Computed values

calcite-type InBO3 by Meep, on r²SCAN with the gap of HSE06 → efficiency of one zone of a flat lens at a wavelength of 633 nm 16.6 %
Rb2Tl4O7 [P-31m] by Meep, on r²SCAN+rVV10 with the gap of HSE06 → efficiency of one zone of a flat lens at a wavelength of 633 nm 22.7 %
InNbO4 [P2/c, #13] by Meep, on r²SCAN with the gap of HSE06 → efficiency of one zone of a flat lens at a wavelength of 633 nm 36 %
Cs2In4O7 [P-31m] by Meep, on r²SCAN+rVV10 with the gap of HSE06 → efficiency of one zone of a flat lens at a wavelength of 633 nm 26.2 %
Na2Bi4O7 [C2/c, #15] by Meep, on r²SCAN+rVV10 with the gap of HSE06 → efficiency of one zone of a flat lens at a wavelength of 633 nm 34.5 %
In3GaO6 [Ia-3] by Meep, on r²SCAN with the gap of HSE06 → efficiency of one zone of a flat lens at a wavelength of 633 nm 26.5 %
SrReN3 [P2_1/c, #14] by Meep, on r²SCAN+rVV10 with the gap of HSE06 → efficiency of one zone of a flat lens at a wavelength of 633 nm 72.5 %
Mg2Ge3O8 [C2/m, #12] by Meep, on r²SCAN+rVV10 with the gap of HSE06 → efficiency of one zone of a flat lens at a wavelength of 633 nm 16.2 %
Mg4TeSe2S [P-4m2, #115] by Meep, on r²SCAN+rVV10 with the gap of HSE06 → efficiency of one zone of a flat lens at a wavelength of 633 nm 38.3 %